DFT results

Within a mean-field microkinetic model on RPBE//rev-vdW-DF2 (worse than guessing on published processes), Rh growth on Rh(111) by thermal ALD with Rh(Me-amd)(CO)₂–HI–H₂ cycles (doses: 10 Pa for 2 s then 100 Pa for 10 s then 100 Pa for 10 s, with 5 s purges, Me-amd: N,N'-dimethylacetamidinate) (remark: this model missed its lab check; the model has no sink for the precursor's carbon, so any that stays limits growth; unlimited, CVD-like growth from an endless supply of gas) is found to have a net growth per cycle (GPC) of Rh at 100 °C of 1.1 atoms/nm².